Crystal; Case; Functional; Remark; Harmonic normal-mode frequency [1/cm]
α-cristobalite SiO₂(101) surface with 4.9 single silanol groups per nm²; "band of the rock of NH2 bonded to N and Ru (mixed with the twist of NH2 bonded to N and Ru; one mode per cell) at the reacting site after the step O-Ru(EtCp)* + N2H4 → O-Ru(NHNH2)* + EtCpH (earlier: Ru(EtCp)(dmpd) binds at O-H and loses dmpd as Hdmpd; dmpd = 2,4-dimethylpentadienyl), slab model with a cell area of 1.6 nm²"; DFT (PBEsol); "such values missed their lab check in r2SCAN+rVV10; the product may have lower forms; less sure, as it couples to atoms that were held"; 641